CaMnSe3 (space group I4/m), -0.75% biaxial strain in the (110) plane by PBE (remark: not the ground state; doubtful: the cell's symmetry or starting geometry may have kept it from a lower structure) => density of states within about 0.2 eV of the Fermi level 0.319 states/eV per atom, largest spin moment on one atom 2.933 μB, energy relative to the unstrained cell 1.082 meV/atom
GaNi2As (space group Pmn2_1), -1% axial strain in the [010] direction by PBE => density of states within about 0.2 eV of the Fermi level 0.395 states/eV per atom, energy relative to the unstrained cell 0.500 meV/atom, uniaxial stress, positive in tension -1.021 GPa